Calculations on HfZrVN3 (space group Imm2) (+2% biaxial strain in the (001) plane) with GGA-PBE yield a density of states within about 0.2 eV of the Fermi energy of 0.439 states/eV per atom, a spin polarization near E_F of 22.37 % and a largest local magnetic moment (spin contribution) of 1.219 μB.
Calculations on hexagonal MoReTe4 (space group P-6m2, No. 187) with LDA yield a density of states within about 0.2 eV of the Fermi energy of 0.668 states/eV per atom and a largest local magnetic moment (spin contribution) of 0.000 μB.
With rev-vdW-DF2, we obtain for trigonal TaAsF (space group P3m1, No. 156) a density of states within about 0.2 eV of the Fermi energy of 0.299 states/eV per atom, a ⟨v_F⟩ of 7.068 10⁵ m/s, an elastic constant C11 of 77.69 GPa, an elastic constant C12 of 219.1 GPa, an elastic constant C13 of 19.00 GPa and an elastic constant C33 of 65.94 GPa.
Calculations on CoCuSn2 (space group P-6m2) (-3% uniaxial strain along [11-20], other dimensions held) with GGA-PBE yield a density of states within about 0.2 eV of the Fermi energy of 0.741 states/eV per atom, an elastic strain energy of 7.163 meV atom⁻¹ and a uniaxial stress (tension positive) of -4.159 GPa.
Calculations on PdNi3Ge4 (space group Pm) (-2.25% uniaxial strain along [001]) with r²SCAN yield a density of states within about 0.2 eV of the Fermi energy of 0.259 states/eV per atom.
Calculations on hexagonal tungsten monosulfide (space group P-6m2, No. 187) with GGA-PBEsol yield a density of states within about 0.2 eV of the Fermi energy of 0.831 states/eV per atom and a ⟨v_F⟩ of 5.945 10⁵ m/s.
With TPSS, we obtain for hexagonal PtSb (space group P6_3/mmc, No. 194) (external pressure of 7.5 GPa) a density of states within about 0.2 eV of the Fermi energy of 0.395 states/eV per atom and a ⟨v_F⟩ of 7.917 10⁵ m/s.
With GGA-PBE, we obtain for tetragonal PdPb2 (space group I4/mcm, No. 140) a density of states within about 0.2 eV of the Fermi energy of 0.486 states/eV per atom.
Calculations on trigonal Ni2PF (space group P3m1, No. 156) with GGA-PBE yield a density of states within about 0.2 eV of the Fermi energy of 0.655 states/eV per atom and a ⟨v_F⟩ of 1.720 10⁵ m/s.
Calculations on hcp copper ((0001)-plane biaxial strain: -1%) with GGA-PBE yield a density of states within about 0.2 eV of the Fermi energy of 0.324 states/eV per atom, a ⟨v_F⟩ of 10.06 10⁵ m/s, an elastic strain energy of 2.507 meV atom⁻¹ and an average of the two in-plane principal stresses (tension taken as positive) of -3.666 GPa.
With WC, we obtain for a sheet of Nb2SeTe3 (+1.6% uniaxial strain along a shortest lattice vector, other dimensions held) a density of states within about 0.2 eV of the Fermi energy of 0.876 states/eV per atom.
With vdW-DF, we obtain for cubic CaAu5 (space group F-43m, No. 216) ((111)-plane biaxial strain: -1%) a density of states within about 0.2 eV of the Fermi energy of 0.311 states/eV per atom.